Calculated properties

HISS predicts that an AsGaIn≡As• centre near the interface of Al$_2$O$_3$ on As-terminated In$_{0.5}$Ga$_{0.5}$As(001) (1.3 Å into the In0.5Ga0.5As from interface 1, the upper As-terminated (001) face of In0.5Ga0.5As against Al2O3, total charge 0, reaction: As-H + NH3 → As-NH2 + H2) (remark: one path at one site in one model; may include a change elsewhere in the stack; not checked against measurements) has an IS energy vs. isolated neutral passivated site + NH$_3$(g) of -0.60 eV, a ΔE$_{TS}$ relative to a lone neutral passivated DB and NH$_3$ gas of 1.84 eV and a FS energy vs. lone neutral passivated center and NH$_3$(g) of 0.69 eV.